DFT results

| Crystal | Symmetry | System | Functional | Result |
|---|---|---|---|---|
| In₂PAs | No. 156 | - | r2SCAN | lattice constant a 4.247 Å; c 20.81 Å; ρ 5.142 g cm⁻³; average nearest-neighbor distance 2.584 Å |
| Mo₂Nb | No. 164 | [11̄00]–[0001] shear strain: +4.5% | PET-OMat-S (machine-learned potential) | strain energy E_s 10.46 meV atom⁻¹; σ_shear 4.512 GPa |